Compound & Space group & Method & Result \\
\hline
In$_{3}$GaAl$_{2}$Sb$_{6}$ & #115 & PBEsol & single-crystal elastic constant C33 68.72 GPa; single-crystal elastic constant C44 31.09 GPa; ν$_{H}$ 0.282; empirical-model Hv 3.696 GPa; polycrystalline longitudinal sound velocity 3.927 km/s; polycrystalline transverse sound velocity 2.163 km/s \\
In$_{2}$GaNSb$_{2}$ & #156 & PBE & single-crystal elastic constant C33 94.95 GPa; single-crystal elastic constant C44 19.91 GPa; ν$_{H}$ 0.317; polycrystalline longitudinal sound velocity 3.628 km/s; polycrystalline transverse sound velocity 1.879 km/s; Debye temperature (elastic) 207.9 K \\